HSE06@PBE run on BaSnN₂C₂S₂Cl₂ in No. 6 finished: calculated E_g (direct) = 3.696 eV
PBE run on InCrO₃ in No. 33, AFM stacking of FM (001) layers finished: total magnetic moment per atom = 0.00 μB/atom